Simulation summary

## gadolinium-doped Hf₀.₅Zr₀.₅O₂ in the polar Pca2_1 phase, Gd on 12.5% of cation sites with compensating V_O on 3.12% of O sites, (111) thin film, in-plane biaxial strain +2%, one Hf₁₄Zr₁₄Gd₄O₆₂ quasirandom supercell, homogeneous ferroelectric switching with the path passing through the tetragonal polymorph
r2SCAN+rVV10 results
remark: not checked against measurements; the polar phase is strongly distorted; the tetragonal structure is distorted; the reversed state isn't stable
barrier to the t-phase: 7.4 meV per formula unit

## polar orthorhombic Hf₀.₅Zr₀.₅O₂ (Pca2₁) with C on 3.12% of anion sites, charge-compensated by vacancies on 3.12% of O sites, cell relaxed to zero stress, single Hf₁₆Zr₁₆C₂O₆₀ SQS, all units switched together via the tetragonal structure
r2SCAN+rVV10 results
remark: not checked against measurements; the reversed state isn't stable
barrier to the t-phase: 25.4 meV per formula unit

## polar orthorhombic (Pca21) Hf0.5Zr0.5O2 with Ba on 3.12% of the cation sites and compensating vacancies on 1.56% of the O sites, (001) film at -2% biaxial strain, one quasi-random Zr16Hf15BaO63 cell, uniform polarization reversal through the tetragonal structure
r2SCAN+rVV10 results
remark: not checked against measurements; the reversed state isn't stable
barrier to the t-phase: 60.3 meV per formula unit